Simulation summary

According to r2SCAN, ZnCd2Al2Se6 [P1] has a hole mass (harmonic mean over directions) of 1.113 m_e, a highest zone-centre vibration of the computed cell of 357.9 cm⁻¹ and an energy of mixing from Zn3Al2Se6 and Cd3Al2Se6 in the R3 structure of 1.765 meV/atom.
According to vdW-DF2, InGaB₂N₄ [No. 121] has a hole mass (harmonic mean over directions) of 0.452 m_e.
According to PBEsol, Ge₃PO₄F₃ [No. 1] (remark: doubtful) has a hole mass (harmonic mean over directions) of 2.262 m_e.
According to r2SCAN, CuGa3P2Te2 [P-4m2] has a hole mass (harmonic mean over directions) of 0.219 m_e.
According to r2SCAN, ScLiO₂ [No. 194] has a hole mass (harmonic mean over directions) of 1.177 m_e.
According to PBEsol, Al₈NP₇ [No. 115] has a hole mass (harmonic mean over directions) of 0.492 m_e, a shear modulus (Hill average) of 49.62 GPa, a Young's modulus (Hill average) of 126.6 GPa, an elastic constant C11 of 173.0 GPa and an elastic constant C12 of 39.00 GPa.
According to r2SCAN+SOC, NaLaIn2Cl6 [R3] has a hole mass (harmonic mean over directions) of 3.418 m_e.
At the r2SCAN level, Ga₆PAs₄Sb [No. 25] shows a hole mass (harmonic mean over directions) of 0.126 m_e, a shear modulus (Hill average) of 45.32 GPa, a Young's modulus (Hill average) of 112.0 GPa, a Poisson's ratio (Hill average) of 0.236 and a Vickers hardness (empirical estimate) of 6.843 GPa.
At the PBEsol+SOC level, Ca2GeTe2F2 [P-4m2] shows a hole mass (harmonic mean over directions) of 0.492 m_e.
At the rMS-RPBEl level, MgCd₃SeTe₃ [No. 156] shows a hole mass (harmonic mean over directions) of 0.279 m_e.
According to vdW-DF-cx, Na₂LiSb [No. 194] has a hole mass (harmonic mean over directions) of 0.344 m_e, a shear modulus (Hill average) of 17.29 GPa, a Young's modulus (Hill average) of 41.04 GPa, an elastic constant C11 of 51.09 GPa, an elastic constant C12 of 10.49 GPa and an elastic constant C13 of 6.46 GPa.
At the PBEsol level, TlScCdF₆ [No. 149] shows a hole mass (harmonic mean over directions) of 1.629 m_e, a shear modulus (Hill average) of 10.62 GPa, a Young's modulus (Hill average) of 28.59 GPa, an elastic constant C11 of 66.93 GPa and an elastic constant C12 of 43.98 GPa.
At the TASK level, SrPbSe₂ [No. 123] shows a hole mass (harmonic mean over directions) of 0.189 m_e.
At the vdW-DF3-opt2 level, CsCu₃Se₂ [No. 164] shows a hole mass (harmonic mean over directions) of 0.567 m_e.
According to PBEsol, CsLiCuAgBr₄ [No. 5] has a hole mass (harmonic mean over directions) of 1.046 m_e, a highest zone-centre vibration of the computed cell of 314.0 cm⁻¹ and an energy of mixing from CsLiCu2Br4 and CsLiAg2Br4 in the I222 structure of 1.341 meV/atom.
At the HSE06+D3(BJ) level, ScSiSe₃ [No. 148] shows a hole mass (harmonic mean over directions) of 1.590 m_e, a shear modulus (Hill average) of 25.42 GPa, a Young's modulus (Hill average) of 62.57 GPa, an elastic constant C11 of 115.4 GPa, an elastic constant C12 of 26.30 GPa and an elastic constant C13 of 13.81 GPa.